Simulation summary

Task: estimate the r2SCAN result for Li₂Ba₂ZrS₅ (lithium barium zirconium sulfide) (space group C2/m, no. 12) ((001) in-plane biaxial strain of -1%) (remark: without LO-TO splitting).
Answer: highest optical phonon frequency at Γ 462 cm⁻¹

Q: What does LDA give for antimony sulfide bromide (space group C2/m, no. 12) (external pressure of 4 GPa) (remark: without LO-TO splitting)?
A: The highest optical phonon frequency at Γ is 319 cm⁻¹.

Q: What does MACE-MPA-0 (machine-learned potential) give for intermetallic ZrRhAuZn (space group I4̄m2, no. 119) (remark: without LO-TO splitting)?
A: The highest optical phonon frequency at Γ is 195 cm⁻¹.

Q: What does PET-MAD-S 1.6 (machine-learned potential) give for Si₂CN₄ (space group Aea2, no. 41) (uniaxial strain ∥ [100]: -1.2%) (remark: without LO-TO splitting)?
A: The highest optical phonon frequency at Γ is 2268 cm⁻¹.

Q: What does MACE-MPA-0 (machine-learned potential) give for Sc4GeSe2S (space group P2/m) (remark: without LO-TO splitting)?
A: The highest optical phonon frequency at Γ is 268 cm⁻¹.

Task: estimate the PET-MAD-S 1.6 (machine-learned potential) result for Ag₂PbSnS₂Se₂ (space group C2, no. 5) (remark: without LO-TO splitting).
Answer: highest optical phonon frequency at Γ 318 cm⁻¹

Q: What does MACE-MPA-0+D3(BJ) (machine-learned potential) give for C₄N₆ (space group Cmce, no. 64) (external pressure of 6 GPa) (remark: doubtful: it relaxed to a cell whose proportions differ from the given one's by over 8%; without LO-TO splitting)?
A: The highest optical phonon frequency at Γ is 2320 cm⁻¹.

Task: estimate the MACE-MPA-0 (machine-learned potential) result for Co₂Al₂SiGe (space group Imma, no. 74) (remark: without LO-TO splitting).
Answer: highest optical phonon frequency at Γ 386 cm⁻¹